Simulation summary

We ran LDA + Kubo-Greenwood on PBEsol geometries on amorphous Ti54Al36C10 (melt-quenched, atoms at rest) (remark: the same calculation in r2SCAN missed its lab check on glasses; some light atoms bonded to each other; a learned potential made the glass) and found that its residual resistivity is 197 μΩ cm.